Calculated properties

amorphous SiO2 surface with 4.1 OH groups per nm², band of the rock of CH3 bonded to N (mixed with the antisymmetric N-C stretch of CH3 bonded to N; the 4th highest in wavenumber of 4 such; one mode per cell) at the reacting site before the step O-H* + O-SiMe2(NMe2)* → (O)2SiMe2* + HNMe2 (earlier: SiMe2(NMe2)2 binds at O-H and loses NMe2 as HNMe2), cell area 1.5 nm² / r2SCAN+rVV10 (remark: such values missed their lab check in r2SCAN+rVV10; one small patch, and a learned potential made the glass) / harmonic wavenumber: 1072 cm-1
clean Si(111)-2×2 with adatoms, band of the antisymmetric B-H stretch of BH3 bonded to Si (2 modes per cell) at the reacting site after the step B2H6(g) → BH3* + BH3(g) (at an adatom and the nearest rest atom (bare Si and bare Si)), 1.5 nm² cell / DFT (PBEsol) (remark: the product may have lower forms) / harmonic wavenumber (intensity-weighted mean): 2409 cm-1
β-silicon nitride, Ti substitutional on Si complexed with a B substitutional on Si (Ti(Si)–B(Si)), charge -1, Cs symmetry, local vibrational mode: the 2nd highest of 3, in a phonon gap / DFT (r2SCAN) (remark: its lab check passed, but had no case like this) / harmonic wavenumber: 791 cm-1 / harmonic wavenumber (¹⁰B in place of ¹¹B at the defect's B): 800 cm-1